Pca2₁ Hf0.75Zr0.25O2 with 3.12% Ge on the cation sites, 0 GPa, Hf23Zr8GeO64 quasirandom supercell, single configuration
functional: LDA
remark: not checked against measurements
cell length a: 5.197 Å
unit-cell edge b: 4.978 Å
lattice parameter c: 5.001 Å

the reaction Si2H6* → 2 SiH3* on Si-terminated CoSi2(111) precovered with 2.7 (Cp) per nm², 1.49 nm² cell
functional: optB88-vdW//rev-vdW-DF2
remark: the same calculation in rev-vdW-DF2 missed its lab check on clean surfaces' barriers; the barrier may be far too high, as the path may not begin at the reactant's lowest pose; the layer rearranges into a higher form than its reference, and a lower one may exist; the search may have missed a lower arrangement of the layer
E_a from the adsorbed reactant: 1.33 eV
E_a of the reverse step, with the products adsorbed apart as the reference: 2.41 eV
apparent activation energy relative to the gas-phase reactant: 0.84 eV

charge-neutral 180° domain wall in single-layer SnGeS2 of the SnS type, Ge and S above and Sn and S below, started on a row with a lower metal, two walls per 10 cells
functional: PBEsol
remark: not checked against measurements; the wall may be at a saddle, and functionals differ widely
domain wall formation energy (< 0 when stripe domains are lower in energy): 44.82 meV/Å
domain wall thickness from the maximum gradient between adjacent rows: 5.0 Å
maximum polar displacement between domain walls normalized to the single-domain value: 1

the gas-phase dissociative ionization e⁻ + La(NH2)(OEt)2 → La(OEt)2 + NH2⁺ + 2 e⁻
functional: PBE0-D3(BJ)//ωB97X-D3(BJ)
remark: not checked against measurements
reaction threshold energy from thermochemistry at 0 K: 14.79 eV

hydroxylated α-cristobalite SiO2(101) with 4.9 single silanols per nm², etch step (*O)3Si(OH) + HF(g) + H2O(g) → (*O)3SiF + H2O(g) + H2O(g) (HF replacing OH, with H2O as the proton's relay), lateral cell area of 1.63 nm²
functional: transition-state theory on r2SCAN+rVV10
remark: this method missed its lab check on barriers; a lower path may exist
common logarithm of the elementary-step rate constant in s⁻¹ at 25 °C, referenced to the adsorbed state: -7.0
common logarithm of the elementary-step rate constant in s⁻¹ at 250 °C, referenced to the adsorbed state: 2.2
common logarithm of the elementary-step rate constant in s⁻¹ at 600 °C, referenced to the adsorbed state: 7.1

reaction Cu(C2H5)* + H* → Cu* + C2H6* on Al/Cu-terminated θ-CuAl2(101)
functional: harmonic transition-state theory on r2SCAN+rVV10//rev-vdW-DF2
remark: the same calculation in rev-vdW-DF2 missed its lab check on barriers
base-10 logarithm of the per-site forward rate constant in s⁻¹ at 200 °C and unit coverages: 0.1
base-10 logarithm of the per-site forward rate constant in s⁻¹ at 300 °C and unit coverages: 2.5
base-10 logarithm of the per-site forward rate constant in s⁻¹ at 400 °C and unit coverages: 4.1
log10 k_b (s⁻¹ per site, unit coverages) at 300 °C: 0.3

gas-phase dissociation CrO2(NMe2)2⁻ → CrO2(NMe2) + NMe2⁻
functional: ωB97M-V//ωB97X-D3(BJ)
remark: not checked against measurements; the double hybrid and the other functionals disagree
0 K dissociation energy: 3.89 eV

pseudomorphic Si0.5Ge0.5 on Si(001), Si atom (bonded to 2 Si at 2.34 to 2.35 Å and 2 Ge at 2.38 to 2.44 Å; 3.9 Å from the defect's centre; 4.9 Å into the Si0.5Ge0.5 from the interface) at a Si vacancy (charge -2; 7.7 Å into the Si0.5Ge0.5 from the interface) in a stack
functional: PBEsol ΔSCF on HSE06 geometries
remark: atoms' shifts narrowly missed their lab check; one small model of the interface; not converged with the cell's size; the frozen core made Si's shifts 12% too large in test molecules
Si 2p CLS vs. the same atom with the defect absent: -0.63 eV
Si 2p initial-state shift referenced to the same atom without the defect: -0.54 eV
final-state component of the Si 2p CLS vs. the same atom in the defect-free cell: -0.09 eV